First-principles data

- adsorbate-free Si(001)-(2x1), band of the antisymmetric Ge-H stretch of GeH2 bonded to two Ge (one mode per cell) at the reacting site after the step Ge2H6(g) → Ge2H5* + H* (at neighbouring atoms of two dimers in one row (bare Si and bare Ge)), 2.4 nm² cell: r²SCAN+rVV10 (remark: the product may have lower forms) mean length of the bonds involved in the stretch 1.528 Å, Cartesian interatomic force constant along the bond 16.0 eV/Å²
- splitting of surface-bound C2H6 into 2 surface-bound CH3 fragments on silicon-terminated Mo5Si3(110): harmonic transition-state theory on RPBE//rev-vdW-DF2 (remark: the reactant is unbound in this method, so this means little) log₁₀ of the forward rate constant kf (s⁻¹) at 200 °C -13.0, log₁₀ of the forward rate constant kf (s⁻¹) at 300 °C -8.5, log₁₀ of the forward rate constant kf (s⁻¹) at 400 °C -5.3
- monoclinic ZrO2 in P2_1/c, Se-for-O substitution, on the O site with 3 Zr neighbours at a mean 2.09 Å, net spin 0 μB at charge +2 and 1 μB at charge +1, in a metastable form at charge +2: DFT-r2SCAN (remark: it has rearranged away from the named sites; one charge is never the lowest (negative U); such barriers missed their lab check, and real ones can be far lower) Marcus electron-capture barrier, q = +2 0.04 eV
- Ru(0001) with a (2×2) O adlayer at quarter-monolayer coverage in hcp hollows, band of the Al-C stretch of CH3 bonded to Al (mixed with the rock of CH3 bonded to Al; one mode per cell) at the reacting site after the step AlMe3 → AlMe2* + Me*, 1.0 nm² cell: r²SCAN+rVV10 (remark: the product may have lower forms) mean length of the bonds involved in the stretch 1.944 Å, Cartesian interatomic force constant along the bond 12.4 eV/Å², contribution of the assigned motion to the band 41 %
- α-cristobalite SiO2(101) with single silanols (one OH per surface Si) at 4.9 per nm², reaction O-SiHMe(OEt)* + O3 → O-SiMe(OEt)(OOOH)* (oxidant's insertion; following O-H* + SiHMe(OEt)2 → O-SiHMe(OEt)* + EtOH; the grafted Si is bonded to one O of the surface), 1.63 nm² cell: r²SCAN+rVV10 (remark: not checked against measurements; one determinant describes ozone poorly) activation energy from the adsorbed state 0.28 eV, apparent activation energy (TS relative to the separated reactants) -0.05 eV, activation energy of the reverse reaction 3.83 eV, maximum uphill energy along the reaction pathway, from any state to any later one 0.28 eV
- a-InGaZnO (In:Ga:Zn = 2:3:1), O atom (bonded to 1 In and 2 Ga; 3.07 Å from the defect) at interstitial H (charge +1; as a hydroxyl; nearest metals Ga at 2.5 Å, In at 2.7 Å, In at 2.9 Å, Zn at 3.1 Å and Ga at 3.1 Å): DFT-r2SCAN (remark: such values missed their lab check; a learned potential made the glass) ¹⁷O QCC (C_Q) 6.17 MHz, electric-field-gradient (EFG) asymmetry η 0.33
- gaseous TiC17H35NO5 in the saturated vapor over solid Ti2(C8H14NO2)2(OiPr)6 (C8H14NO2 has SMILES COCCN=C(C)C=C(C)[O-]), molecular crystal, space group P-1, 1 formula unit per primitive cell, hypothetical packing copied from the Zr analogue: r²SCAN+rVV10//rev-vdW-DF2 (remark: the same calculation in rev-vdW-DF2 missed its lab check on differences between like compounds; melting and decomposition are ignored; a very soft mode may overstate the entropy and pressure) mole fraction in the saturated vapor at a total pressure of 1 Torr 1
- HfZrO4 in P21, La on Zr's site, an ordered alloy: DD-RSH-CAM (remark: less sure for a partly filled d or f shell; this method missed its lab check) (+/-) charge transition level above the VBM 1.55 eV, (+/-) charge transition level below the CBM 5.17 eV
- regular Si atom (as a self-trapping site) near the interface of La-doped HfO2/SiO2 on Si(001), 0.3 Å into the amorphous HfO2 from interface 3, the second interface of SiO2 with HfO2, at a site bonded to 5 O: DFT-HSE06 (remark: one site in one model) net magnetic moment (spin only) in charge state 0 0.00 μ_B
- Ni3Si in Pm-3m, interstitial Co: DFT-r2SCAN Co Bader charge -0.59 e, atomic magnetic moment of cobalt 1.31 μ_B, relaxation volume 19.2 Å3, nearest Co–Ni separation 2.02 Å, nearest Co–Si separation 2.16 Å
- reaction Ir(CH2CHCHCH2)(Cp)* → Ir(CH2CHCCH2)(Cp)* + H* on Ir(211) precovered with 7.7 O per nm², 1.82 nm² cell: harmonic transition-state theory on r²SCAN+rVV10//rev-vdW-DF2 (remark: the same calculation in rev-vdW-DF2 missed its lab check on clean surfaces' barriers; the barrier may be too high, as the path starts above the reactants' lowest state; may be too fast, as any rise to the separated fragments isn't counted) log₁₀ of the forward rate constant kf (s⁻¹) at 200 °C -1.2, log₁₀ of the forward rate constant kf (s⁻¹) at 300 °C 1.2, log₁₀ of the forward rate constant kf (s⁻¹) at 400 °C 3.0, log10 of the reactive sticking coefficient at 300 °C, neglecting site blocking by the layer 0.0
- m-HfO2, vacant Hf site neighboring a W-for-Hf substitution, charge -3, spin 1/2, about C1 symmetry, nucleus: Hf with 7 O at 1.92 to 2.32 Å, 3.98 Å from the atom with the most spin: DFT-HSE06 Voronoi spin population of the atom 0.002 electrons, atomic d spin population ρd (PAW sphere) 0.002 electrons